First-principles data

Within r²SCAN, the (111) surface of Al2Eu (Fd-3m, cubic) (outermost layer Al, subsurface Eu) is found to have a WF of 3.4 eV.
Within r²SCAN, the (110) surface of strontium dioxide (SrO2) (C2/c, monoclinic) (outermost layer O, subsurface Sr) is found to have a WF of 5.1 eV.
The (100) surface of Ir2La (Fd-3m, cubic) (outermost layer 2 Ir, subsurface La) was studied in r²SCAN, where its WF equals 4.2 eV.
Within r²SCAN, the (110) surface of W4TiB6 (Cmmm, orthorhombic) (outermost layer a half-occupied layer of B, subsurface Ti) is found to have a WF of 4.4 eV.
Within r²SCAN, the (100) surface of Sn2Cu2Sr (C2/m, monoclinic) (outermost layer a half-occupied layer of Sr, subsurface Sn) is found to have a WF of 1.9 eV.
The (20-1) surface of RuMn3Sc2 (C2/m, monoclinic) (outermost layer Sc, subsurface Mn) was studied in r²SCAN, where its WF equals 3.8 eV.
The (11-22) surface of NiAs-type iron monoantimonide (outermost layer a half-occupied layer of Fe, subsurface Sb, Fe and Sb) was studied in r²SCAN, where its WF equals 4.5 eV.
Within r²SCAN, the (001) surface of TiCrAl6 (P4/mmm) (ending in 2 Al over CrAl) is found to have a WF of 4.5 eV.
The (20-1) surface of SnIn3Ba2 (Cm, monoclinic) (outermost layer Ba, subsurface In and Sn) was studied in r²SCAN, where its WF equals 2.4 eV.
The (001) surface of ordered Zr2.5Ti0.5Zn2 (P4/mmm, tetragonal) (outermost layer Zn, subsurface Zr, Zn, Zr, Zn, Zr and Zn) was studied in r²SCAN, where its WF equals 4.3 eV.
Within r²SCAN, the (10-11) surface of Ti10Si7 (P-31m, trigonal) (outermost layer Ti, subsurface Si) is found to have a WF of 3.7 eV.
Within r²SCAN, the (101) surface of Ru3Er2Ge5 (Ibam, orthorhombic) (outermost layer Ru, subsurface Ge) is found to have a WF of 4.2 eV.
The (103) surface of Ca6MgAl (I4/mmm) (ending in Ca over Ca, Ca and Al) was studied in r²SCAN, where its WF equals 2.6 eV.
The (001) surface of Al3Mo (C2/m, monoclinic) (outermost layer Al, subsurface Al and Mo) was studied in r²SCAN, where its WF equals 4.1 eV.
Within r²SCAN, the (001) surface of In4Ag2La3 (C2/m, monoclinic) (outermost layer In, subsurface La) is found to have a WF of 3.5 eV.
The (01-18) surface of ordered Zr0.75Ti0.25N (R-3m, rhombohedral) (outermost layer Zr3TiN4, subsurface Zr3TiN4) was studied in r²SCAN, where its WF equals 2.2 eV.
The (110) surface of La6In2CO (Fm-3m) (ending in half a plane of La over La2In2CO) was studied in r²SCAN, where its WF equals 2.7 eV.
The (11-20) surface of GaAg2 (P-62m, hexagonal) (outermost layer 2 Ag, subsurface 3 Ga) was studied in r²SCAN, where its WF equals 4.2 eV.
Within r2SCAN+rVV10, the (100) surface of Ba6BiSe4 (Cmcm) (ending in Ba6BiSe4 over Ba6BiSe4) is found to have a WF of 2.3 eV.
The (0001) surface of SnPdU (P63/mmc, hexagonal) (outermost layer a half-occupied layer of U, subsurface PdSn) was studied in r²SCAN, where its WF equals 3.0 eV.
The (0001) surface of RuNb2 (P-3m1, trigonal) (outermost layer Nb, subsurface Ru, Nb and Nb) was studied in r²SCAN, where its WF equals 3.6 eV.
The (130) surface of CoMo3B3 (Cmcm, orthorhombic) (outermost layer 2 B, subsurface Mo2B) was studied in r²SCAN, where its WF equals 4.8 eV.
The (100) surface of Nb3As (P42/n, tetragonal) (outermost layer Nb, subsurface Nb and As) was studied in r²SCAN, where its WF equals 3.6 eV.
The (110) surface of Mn12Dy (I-4m2, tetragonal) (outermost layer DyMn2, subsurface 2 Mn) was studied in r²SCAN, where its WF equals 3.5 eV.